DFT results

ωB97X-D3(BJ) predicts that the gas-phase reaction BCl2CH3 + HCl → BCl3 + CH4 has a r(B–C) of the reacting bond in the first reactant of 1.56 Å, a MBO(B–C) for the reacting bond in the first reactant of 1.21, a Hirshfeld stockholder charge of the first reactant's boron atom of 0.18 e, a bond distance d(H–Cl) (reactant 2, reacting bond) of 1.28 Å and a Mayer's bond order for the reacting hydrogen-chlorine bond in the second-listed reactant of 0.99.
rev-vdW-DF2 gives the surface reaction HCOOH_ads → CHOH_ads + O_ads on Ru(0001) with 2.9 × 10¹⁴ cm⁻² of preadsorbed CH2CHCH2 (surface cell area 1.02 nm²) (remark: this method missed its lab check on clean surfaces' barriers; any barrier to entering the layer is left out) a TS energy vs. gas-phase reactant of -0.15 eV.